Calculated properties

According to DFT-r2SCAN, RbTi$_{2}$(PO$_{4}$)$_{3}$ (R$\bar{3}$c, no. 167) has a magnetic moment per atom of 0.00 μB/atom.

At the DFT-PBEsol level, Ba$_{3}$Ca$_{4}$Pt (R$\bar{3}$m, no. 166) shows a magnetic moment per atom of 0.00 μB/atom.

According to DFT-r2SCAN, KCuH3 (I4/mmm) has a magnetic moment per atom of 0.00 μB/atom.

At the DFT-r2SCAN level, K$_{2}$PtAs$_{2}$ (Cmcm, no. 63) shows a magnetic moment per atom of 0.00 μB/atom.